Calculated properties

DD-PBE0 on HSE06 geometries predicts that a Mn–vacancy defect pair (MnGa–VGa) in wurtzite GaN (P6_3mc) (charge +1, spin 2, about C1 symmetry, nucleus: Ga with 4 N at 1.93 to 1.97 Å, 6.1 Å from the atom with the most spin) (remark: a state with opposed spins is lower; the ground state is unsure; the isotropic part lacks core polarization) has a ⁶⁹Ga isotropic hyperfine coupling of -22.0 MHz and a dipolar hyperfine coupling T(⁶⁹Ga) (A∥ = A_iso + 2T) of 0.18 MHz.